Computed values

According to PBE, Ge substituting for As (next to 3 Bi) in Bi3As5 (R3m) (20% Ge) has a lattice constant a of 8.175 Å.

According to PBEsol+D3, a sheet of 1T-SnSSe (3 layers) (remark: doubtful) has an ionization potential of 6.32 eV.